First-principles data

bare Ru(0001), reaction Et2S → C2H5S* + C2H5* (Et2S = diethyl sulfide), 1.01 nm² cell by rev-vdW-DF2//r2SCAN+rVV10 (remark: not checked against measurements) → energy change of reaction from isolated reactants to adsorbed products -2.67 eV